Calculated properties

- La₅AgSn₂ (No. 139), neutral lanthanum-on-tin antisite (LaSn), calculated in a cell of 32 atoms: HSE06 mean density of states in a window of roughly ±0.4 eV centred on EF 0.895 states/eV per atom
- BaPtGe (No. 198), potassium atom occupying a barium lattice site (KBa), dopant: K, 25%: r2SCAN mean density of states in a window of roughly ±0.4 eV centred on EF 0.399 states/eV per atom
- Ni₆BSn₂ (No. 225), neutral nickel vacancy (VNi), calculated in a cell of 36 atoms: r2SCAN mean density of states in a window of roughly ±0.4 eV centred on EF 0.557 states/eV per atom
- PtNb₂Se₆ (No. 12): rVV10 mean density of states in a window of roughly ±0.4 eV centred on EF 0.237 states/eV per atom